Computed values

According to DFT (PBEsol), ordered PbZr0.5Ti0.5N2 in #99 (remark: doubtful: the gap is so narrow that the bands may be inverted) has a harmonic average of the effective mass of holes over crystal directions of 0.274 m0. According to r2SCAN meta-GGA, HgSnSTe in #10 (using the PbSnSTe cell parameters) has a mean density of states in a window of roughly ±0.2 eV centred on EF of 0.300 states/eV per atom. According to HSE12, CoAu2Ni2 in #107 (using the CoPd2Ni2 cell parameters) has a mean density of states in a window of roughly ±0.2 eV centred on EF of 0.236 states/eV per atom, a DOS spin polarization near EF of -32.32 % and a highest spin moment of any atom of 2.236 μ_B. At the HSE06 hybrid DFT level, Cs2YScS4 in #164 shows an enthalpy of formation of -1.9 eV/atom. At the r2SCAN meta-GGA level, ZrNb3AlN5 in Imm2 shows a mean density of states in a window of roughly ±0.2 eV centred on EF of 0.404 states/eV per atom. At the HISS level, TaRuCoGa in #216 (+2% biaxial (111) strain at constant perpendicular cell length) shows a mean density of states in a window of roughly ±0.2 eV centred on EF of 0.235 states/eV per atom, a DOS spin polarization near EF of 99.96 % and a highest spin moment of any atom of 1.631 μ_B. At the EAM (force field) level, Fe3Pt2PdNi6 in #25 shows a volume per atom of 12 Å³/atom. At the HSE06 hybrid DFT level, ordered Si1.5Sn0.5C in #156 (+1.5% biaxial (0001) strain at constant perpendicular cell length) shows a mean density of states in a window of roughly ±0.4 eV centred on EF of 0.067 states/eV per atom, a ΔE vs. the undeformed cell of 6.646 meV atom⁻¹ and an average in-plane stress (tensile positive) of 4.559 GPa. According to r2SCAN meta-GGA, Ba2PtNiSb2 in #187 has a c13 of 31.02 GPa, a c33 of 79.11 GPa, a c44 of 25.40 GPa, a highest spin moment of any atom of 0.412 μ_B, a polycrystalline Poisson's ratio ν (Hill average) of 0.310 and a longitudinal acoustic velocity (polycrystalline average) of 3.567 km s⁻¹. According to PET-OMat-S (machine-learned potential), Y3Hg4Al2 in #12 (remark: without LO-TO splitting) has a highest-frequency Γ mode without LO–TO splitting of 269 cm^-1. At the HSE06 hybrid DFT level, GdCdAsO in #129 (using the GdZnAsO cell parameters) shows a highest spin moment of any atom of 6.846 μ_B. At the r2SCAN meta-GGA level, Cu2MnGeS2Te2 in #5 shows a calculated energy gap of 0.2 eV.